compound & symmetry & theory & result \\
\hline
B5N4P & I-4 & HSE & calculated smallest direct gap 4.906 eV; directionally averaged hole effective mass (harmonic mean) 0.537 m_0 \\
H3SBr & R3m & DD-r2SCANH & calculated VBM–CBM gap 6.9 eV \\